Simulation summary

SCAN run on W2Mo2Se5Te3 (Cm, monoclinic), neutral Te-on-Se antisite defect (site 1 of 5), simulation box of 24 atoms finished: calculated widest gap near the Fermi level = 0.910 eV, calculated gap between filled and empty levels = 0.910 eV
MACE-MPA-0 (machine-learned potential) run on BaTaSbO6 (P312, trigonal), neutral O self-interstitial, 27-atom host supercell, chemical potentials taken from the elemental phases finished: formation energy = 1.04 eV
PBEsol run on In2Ga4PSb5 (Pm, monoclinic), neutral P-on-Ga antisite defect (site 4 of 4), simulation box of 24 atoms finished: density of states within about 0.4 eV of the Fermi level = 0.155 states/eV per atom
r²SCAN run on Ga3PAs2 (Imm2), (100) surface, 5.9 Å film finished: ionization potential = 5.38 eV
PBEsol run on LiGdSe2 (R-3m, rhombohedral) finished: calculated widest gap near the Fermi level = 1.016 eV, calculated gap between filled and empty levels = 1.016 eV
PBEsol run on W2MoCrN4 (Cm), (010) surface, 5.7 Å film finished: density of states within about 0.2 eV of the Fermi level = 0.494 states/eV per atom, spin polarisation near the Fermi level = -7.50 %, largest spin moment on one atom = 0.705 μB
PBEsol run on YScInN3 (Imm2, orthorhombic), (0 1 0) face, 9.4 Å thick film finished: surface energy = 1.02 J/m²
PBE run on GeC2O6 (C222, orthorhombic) finished: density = 3.308 g/cm³, mean distance to the nearest neighbour = 1.430 Å, lattice constant a = 4.492 Å, lattice constant b = 8.312 Å, lattice constant c = 5.181 Å, mean distance from C to its 4 nearest neighbours = 1.401 Å
PBEsol run on PdGa5 (I4/mcm, tetragonal), Cu atom occupying a Pd lattice site, 1 in every 4 substituted (remark: doubtful) finished: density of states within about 0.4 eV of the Fermi level = 0.239 states/eV per atom
r²SCAN run on Ta4NbN5 (P-6m2) finished: density of states within about 0.4 eV of the Fermi level = 0.049 states/eV per atom
r2SCAN+rVV10 run on FeB-type HfSi (Pnma), (100) surface, 10.3 Å film finished: work function = 2.83 eV
HSE06@PBE run on matlockite-type PbFBr finished: calculated smallest direct gap = 3.453 eV
revPBE+D3 run on Bi4SeS5 (Pm, monoclinic), isolated sheet, 2-layer stack (remark: doubtful) finished: electron affinity = 4.99 eV
LDA run on niobium metal, (0 0 1) face, 19.6 Å thick film finished: density of states within about 0.2 eV of the Fermi level = 1.270 states/eV per atom
LDA run on RuNi (R-3m, rhombohedral), Pt atom occupying a Ni lattice site, 1 in every 16 substituted (remark: doubtful: it includes the strain energy of another functional's geometry) finished: substitution energy = -0.25 eV
HSE06 run on Hf2Pt2Se7S, isolated sheet (remark: doubtful) finished: ionization potential = 5.79 eV